DFT results

| Compound | Symmetry | Functional | Result |
|---|---|---|---|
| Tl3YBi2S6 | C2/m | r2SCAN shifted to the HSE06 gap + spin-orbit coupling | refractive index at 589 nm (at 21° from a) 4.18; refractive index at 589 nm (along b) 4.22; refractive index at 589 nm (at 39° from c) 4.31 |
| trigonal BiBr6LiMn | No. 163 | r2SCAN+U+rVV10 shifted to the HSE06 gap | refractive index at 589 nm (across c) 2.24; refractive index at 589 nm (along c) 2.19 |